Computed values

Within DFT (r2SCAN), HfZn3Ga3 (R-3m) is found to have a density of states within about 0.4 eV of the Fermi level of 0.258 states/eV per atom.
Cs3Ag2Cl3I2 (I4/mmm) was studied in DFT-PBEsol, where its mean electron mass equals 0.40 m_e.
Within DFT-PBEsol, a ScV4Ru5(110) slab (P4/mmm) (slab thickness = 6.4 Å) is found to have a work function of 4.6 eV.
Sc substituting for V (6-fold site) in HfNbV2O8 (Cm) (1 in 6) was studied in DFT-PBEsol, where its density of states within about 0.4 eV of the Fermi level equals 0.221 states/eV per atom, its spin polarisation near the Fermi level equals 93.66 %, its net spin moment of the cell equals 7 μB and its largest spin moment on one atom equals 1.233 μB.
The (100) surface of ScPtAg (P4/nmm) (8.7 Å film) was studied in r2SCAN+SOC, where its work function equals 3.8 eV.
Within GW (G₀W₀@PBEsol), a (001) slab of cesium borohydride (thickness t ≈ 14 Å (ordered-cell indices)) (remark: doubtful) is found to have a calculated smallest direct gap of 8.564 eV.
A neutral Se-site vacancy in MnNiSe2 (P-3m1) (36-atom supercell, referenced to the pure elements) was studied in r2SCAN+rVV10 (remark: doubtful: it includes the strain energy of another functional's geometry), where its defect formation energy equals 1.9 eV.
Within r2SCAN+rVV10, Hf2Zr2Ir2CoNi (P-4m2) is found to have a net moment of 0.2 μB/atom.
Zr2Ti3VC6 (P4/mmm) was studied in AM05, where its density of states within about 0.4 eV of the Fermi level equals 0.285 states/eV per atom.
Within DFT-PBEsol, a Pd5Ag4(100) slab (I4/mmm) (slab thickness = 4.2 Å) is found to have a work function of 4.6 eV.
Within hybrid DFT (HSE06), TaSn2 (P3112) is found to have a density of states within about 0.4 eV of the Fermi level of 0.344 states/eV per atom.
The (001) surface of Sn2HgBi2 (P-1) (17.2 Å film) was studied in optB86b-vdW, where its density of states within about 0.2 eV of the Fermi level equals 0.481 states/eV per atom.